tetragonal NbAs(101)/SiC(110) [F$\bar{4}$3m]; r2SCAN+rVV10 with HSE06 band edges (remark: this method failed a lab check: a barrier's change between two metals on one substrate); electron barrier height 0.529 eV; hole barrier height 1.69 eV
cubic TiRu(110)/orthorhombic Sc$_2$Te$_3$(001); r2SCAN+rVV10 with HSE06 band edges (remark: this method failed a lab check: a barrier's change between two metals on one substrate); electron barrier height 0.117 eV; hole barrier height 0.212 eV
BaSO$_4$(001) (baryte type) covered by Cu(111); r2SCAN+rVV10 with HSE06 band edges; electron barrier height 4.34 eV
Ir(111) on BeAl2O4(101) (olivine structure); r2SCAN+rVV10 with HSE06 band edges; electron barrier height 5.03 eV
cubic LuMg(100)/tetragonal Sr$_3$Ti$_2$O$_7$(001); r2SCAN+rVV10 with HSE06 band edges (remark: this method failed a lab check: a barrier's change between two metals on one substrate); electron barrier height -0.00750 eV; hole barrier height 3.46 eV
W(110)/ML TiS$_3$ contact; r2SCAN+rVV10 with HSE06 band edges (remark: the sheet didn't stay whole; this method failed a lab check: a barrier's change between two contacts, against spectra); electron barrier height -0.0239 eV; hole barrier height 1.14 eV
Fm-3m Cu(100) on P-4m2 Ga2AsP(001) [zincblende (100)]; r2SCAN+rVV10 with HSE06 band edges (remark: this method failed a lab check: a barrier's change between two metals on one substrate); electron barrier height 1.13 eV; hole barrier height 0.633 eV
α-Al(111)/trigonal CdAs$_2$O$_6$(10$\bar{1}$2); r2SCAN+rVV10 with HSE06 band edges (remark: this method failed a lab check: a barrier's change between two metals on one substrate); electron barrier height 0.00190 eV; hole barrier height 4.22 eV
B2 YAg(110)/orthorhombic ScAlO$_3$(001); r2SCAN+rVV10 with HSE06 band edges (remark: this method failed a lab check: a barrier's change between two metals on one substrate); electron barrier height 2.09 eV; hole barrier height 4.44 eV
Ti(10$\bar{1}$1)/ML phosphorene contact; r2SCAN+rVV10 with HSE06 band edges (remark: the sheet didn't stay whole; this method failed a lab check: a barrier's change between two contacts, against spectra); electron barrier height 0.938 eV; hole barrier height 0.579 eV
cubic FeCo(110)/tetragonal BaS$_3$(100); r2SCAN+rVV10 with HSE06 band edges (remark: this method failed a lab check: a barrier's change between two metals on one substrate); electron barrier height 2.06 eV; hole barrier height 0.390 eV
bct Pa(101)/chalcopyrite AgInTe$_2$(110); r2SCAN+rVV10 with HSE06 band edges (remark: this method failed a lab check: a barrier's change between two metals on one substrate); electron barrier height -0.0844 eV; hole barrier height 0.881 eV
Fm-3m TiN(100) on Fm-3m CdF2(110); r2SCAN+rVV10 with HSE06 band edges (remark: this method failed a lab check: a barrier's change between two metals on one substrate); electron barrier height 0.136 eV; hole barrier height 5.09 eV
Pb on ZnS(001); r2SCAN with HSE06 band edges (remark: this method failed a lab check: a barrier's change between two contacts on one III–V crystal; this method failed a lab check: a barrier's change between two nitrides or other such compounds on Si or Ge); electron barrier height 1.54 eV; hole barrier height 1.82 eV
cubic ZrC(100)/rhombohedral CaCN$_2$(01$\bar{1}$2); r2SCAN+rVV10 with HSE06 band edges (remark: this method failed a lab check: a barrier's change between two metals on one substrate); electron barrier height 2.66 eV; hole barrier height 2.19 eV
Hf-terminated SrHfO$_3$(010) (orthorhombic perovskite type) covered by TiAl(101); r2SCAN+rVV10 with HSE06 band edges; electron barrier height 1.88 eV